{"compound": "Sn6SiC", "space_group": "P3m1", "method": "PET-OMAD-S (machine-learned potential)", "formation energy [eV per atom]": 0.46}
{"compound": "monoclinic Cu2HgSnTe3Se", "space_group": "Cm", "method": "optPBE-vdW", "formation energy [eV per atom]": -0.15}
{"compound": "cubic LiZrRhSi", "space_group": "F-43m", "method": "BEEF-vdW", "formation energy [eV per atom]": -0.76}
{"compound": "tetragonal ordered Cd0.25Hg0.25Zn0.5Te", "space_group": "P-42m", "method": "HSE06", "formation energy [eV per atom]": -0.52}
{"compound": "monoclinic BiFeO3", "space_group": "Pm", "method": "RPA@r2SCAN", "remark": "not the ground state", "formation energy [eV per atom]": -1.47}
{"compound": "triclinic ordered Sc0.5Ga0.5N", "space_group": "P1", "method": "PET-OMAD-S (machine-learned potential)", "formation energy [eV per atom]": -1.12}
{"compound": "orthorhombic ordered Mg0.25Cd0.5Hg0.25O", "space_group": "Cmmm", "method": "PBEsol", "formation energy [eV per atom]": -1.23}
{"compound": "hexagonal TiTaAlC", "space_group": "P63mc", "method": "r²SCAN", "formation energy [eV per atom]": -0.77}